Simulation summary

Within r2SCAN ΔSCF on r2SCAN+rVV10 geometries, a surface Zn atom (bonded to 3 O, and to N of the adsorbate; 1.1 Å below the adsorbate-free surface's top heavy atom) beside the adsorbed product of the step O-H* + Sn(iPr)(NMe2)3 → O-Sn(iPr)(NMe2)2* + HNMe2 on (0001)-oriented wurtzite-phase ZnO, surface-hydroxylated to 5.6 bridging OH groups/nm² (adsorbate coverage of 0.92 per nm²) (remark: its lab check passed, but had no case like this; the slab has an unscreened polarization field; the product may have lower forms) is found to have a ΔBE_final(Zn 2p3/2) vs. substrate peak of 0.06 eV.